Simulation summary

cubic PtAl2 (space group No. 225), fluorite-type structure, under a constant hydrostatic tension of 2 GPa, in shear on (001) along [110], other stresses relaxed, stress and strain counted from the hydrostatic state | DFT-r2SCAN (remark: past the first instability in r2SCAN) | smallest aluminum–aluminum separation at maximum stress between atoms that were neighbours at zero strain 2.72 Å | longest Al–Al bond length at peak stress (bonds as defined in the unstrained crystal) 3.55 Å | smallest platinum–aluminum separation at maximum stress between atoms that were neighbours at zero strain 2.44 Å | largest separation of initially neighbouring platinum and aluminum atoms at the highest stress reached 3.00 Å